Calculated properties

When an O atom (bonded to 2 In and 1 Zn; 3.57 Å from the defect) at an O vacancy (charge +2; the missing O was bonded to 1 In, 1 Ga and 1 Zn; nearest metals In at 2.3 Å, Zn at 2.4 Å, Ga at 2.8 Å, In at 3.1 Å and Ga at 3.4 Å) in amorphous InGaZnO4 with a low mass density of 5.24 g cm⁻³ is calculated with HSE06 on r2SCAN geometries (remark: such values missed their lab check; a learned potential made the glass; the sign means little, as η is near 1), the ¹⁷O quadrupole coupling constant (C_Q) is 5.00 MHz.
We ran r2SCAN+rVV10 on the reaction O-H* + RuCp2 → O-Ru(C5H5)* + CpH (RuCp2 = bis(cyclopentadienyl)ruthenium) at a full inhibitor layer of (dimethylamino)trimethylsilane (bound by SiMe3(NMe2) + H* → SiC3H9* + C2H7N; 0.7 per nm²) on methylated amorphous SiO2 with 2.8 × 10¹⁴ Si-CH3/cm² and 1.4 × 10¹⁴ OH/cm² (SiOCH model) (A = 1.45 nm² per cell) (remark: one patch of a glass that a learned potential made; the slab may have a lower form) and found that its Bader charge on the reacting O atom in the transition state is -1.44 e, its Bader charge on the reacting H atom in the transition state is 0.41 e, its Bader charge on the reacting Ru atom in the transition state is 0.82 e and its Bader charge on the reacting C atom in the transition state is -0.17 e.